1. Au3TaTe4 [P-43m]: r²SCAN+rVV10 formation energy -0.20 eV/atom
2. NaIn2GaF6 [Fm-3m]: DFT-r2SCAN formation energy -2.51 eV/atom
3. ZnBeS2 [Pna21]: DFT-r2SCAN formation energy -1.09 eV/atom
4. TlCu3S2 [C2/m]: DFT-r2SCAN formation energy -0.29 eV/atom; vs observed: formation enthalpy = -145.8 kJ/mol, or -0.2519 eV/atom (298 K, EMF)
5. BaCeN2 [P63/mmc]: DFT-r2SCAN formation energy -1.26 eV/atom
6. Pb2UO2(PO4)2 [P-1]: DFT-HSE06 formation energy -2.43 eV/atom
7. AlTi2Nb2N5 [I4/mmm]: DFT-r2SCAN formation energy -1.45 eV/atom
8. GaAl4 [P-3m1]: revTPSS formation energy -0.01 eV/atom
9. Cu4Re6Te3S8 [R-3c]: DFT-r2SCAN formation energy -0.42 eV/atom
10. Au3PS4 [I-42m]: DFT-HSE06 formation energy 0.02 eV/atom
11. MnCo2Ga3 [P4/mmm]: DFT-r2SCAN formation energy -0.17 eV/atom
12. TlBiHf2(BO3)4 [P-1]: DFT-r2SCAN formation energy -2.65 eV/atom
13. Ca2ZnSiTe [R3m], nonmagnetic calculation: DFT-HSE06 formation energy -0.95 eV/atom
14. Rb2Au3 [Immm]: DFT-r2SCAN formation energy -0.34 eV/atom
15. CrTiN2 [R-3m]: DFT-r2SCAN formation energy -1.37 eV/atom
16. BiGeO4 [I41/a]: r²SCAN+rVV10 formation energy -1.44 eV/atom
17. HfMn2Co3Sb3 [Imm2]: DFT-r2SCAN formation energy -0.30 eV/atom
18. SrInGaO4 [Pnma]: DFT-r2SCAN formation energy -2.28 eV/atom
19. Ca4ZnAl2Si3Te2 [R3m]: DFT-HSE06 formation energy -0.82 eV/atom
20. Pb4Hf3TiO12 [Pc]: DFT-r2SCAN formation energy -2.70 eV/atom
21. BaNbO3 [P23]: DFT-r2SCAN formation energy -2.92 eV/atom
22. ScCuGa4 [I4/mmm]: DFT-PBEsol formation energy -0.40 eV/atom
23. BaCu2O4 [Fmmm]: r²SCAN+rVV10 formation energy -1.47 eV/atom
24. Y4CON2 [R-3m]: DFT-PBEsol formation energy -1.79 eV/atom
25. TiTa3N4 [Pm-3m]: DFT-r2SCAN formation energy -1.24 eV/atom
26. Au3SbS3 [R3c]: DFT-r2SCAN formation energy -0.18 eV/atom
27. Ca2AgNi2V2O8(AsO4) [P21/c]: r²SCAN+U formation energy -2.14 eV/atom
28. Li2In3Ge3 [P63cm]: DFT-PBEsol formation energy -0.12 eV/atom
29. indium monochloride [Cmcm]: DFT-r2SCAN formation energy -0.98 eV/atom; vs observed: InCl (P213): formation enthalpy = -186.2 kJ/mol (298.15 K)
30. Ti6Si2C [P-62m]: DFT-r2SCAN formation energy -0.69 eV/atom
31. BaGe2Te5 [Fd-3m]: r²SCAN+rVV10 formation energy -0.52 eV/atom
32. LiScTi2O6 [R3]: DFT-r2SCAN formation energy -3.33 eV/atom